amorphous LaAlO3, one N2 molecule, at one cell's bottleneck, centred 1.44 Å from the nearest atom of the undisturbed glass, closest contact N to O 2.56 Å | rev-vdW-DF2 on r2SCAN+rVV10 geometries (remark: not checked against measurements; a learned potential made the glass; bonds of the glass change; what the saddle joins is unconfirmed; the barrier is only a lower bound for its path; a lower path may be missing; counted from a lower form of the glass; the top is approximate, as no saddle converged) | activation energy for diffusion, from the most stable site to the top of the easiest path through the glass 2.18 eV